ordered Cd0.5Zn0.5S0.5Se0.5 (100) surface [Pmn2_1], d_slab = 14.2 Å
functional: Stillinger-Weber (force field)
surface energy: 0.93 J/m2

VTi2WC4 [R-3m], substitutional iron on the tungsten site (Fe_W), 1 out of 4
functional: GGA-PBEsol
substitution energy: 1.43 eV

RhSb3S8 [R-3m]
functional: HSE06+D3(BJ)
computed band gap: 0.00 eV

TiIrGe [P-6m2], neutral C interstitial, 36-atom cell
functional: N12
density of states within about 0.4 eV of the Fermi level: 0.601 states/eV per atom

SnZrS4 [Imma]
functional: rSCAN
computed smallest direct gap: 0.677 eV

ScAlGa2Nb4O16 [P1]
functional: r²SCAN
volume: 10.8 Å³/atom

Tl2SeI4 [I4/mmm]
functional: PET-MAD-S 1.6 (machine-learned potential)
bulk modulus: 12 GPa

SnIn2CuAu2 [R3m], neutral oxygen interstitial defect (O_i), 24-atom supercell
functional: BEEF-vdW
density of states within about 0.4 eV of the Fermi level: 0.359 states/eV per atom

Mn2Sc2O7 [Fd-3m], substitutional yttrium on the scandium site (Y_Sc), 1 out of 8
functional: r²SCAN
substitution energy: -0.40 eV

Rh3ZrGe2 (10-10) surface [P6_3/mmc], d_slab = 11.0 Å
functional: r2SCAN+SOC
remark: doubtful: it includes the strain energy of another functional's geometry
surface energy: 1.92 J/m2

Ag3Pt (311) surface [Pm-3m], d_slab = 4.8 Å
functional: GGA-PBEsol
remark: doubtful
density of states within about 0.2 eV of the Fermi level: 0.345 states/eV per atom

wolframite-type TaScO4, substitutional indium on the tantalum site (In_Ta), 1 out of 8
functional: GGA-PBEsol
net spin moment of the cell: 2 μB
largest spin moment on one atom: 0.296 μB

TiSb4 [Cmmm]
functional: SevenNet-0 (machine-learned potential)
shear modulus (Hill average): 11.57 GPa
Young's modulus (Hill average): 32.80 GPa
highest zone-centre vibration of the computed cell: 159.2 cm⁻¹
Poisson's ratio (Hill average): 0.417
longitudinal speed of sound in a polycrystal: 3.439 km/s
transverse speed of sound in a polycrystal: 1.294 km/s

Ni3PtFe2Mn4 (110) surface [P4mm], d_slab = 6.0 Å
functional: GGA-PBEsol
remark: doubtful
mean distance to the nearest neighbour: 2.373 Å
distance between the film's outermost nuclei: 4.353 Å
shortest distance between two atoms: 2.256 Å

Ta2N [P-31m], Sr substituting for Ta, 1 in 18
functional: GGA-PBEsol
substitution energy: 3.42 eV

Ti2VGe6 [C222]
functional: MS-PBEl
computed band gap: 0.00 eV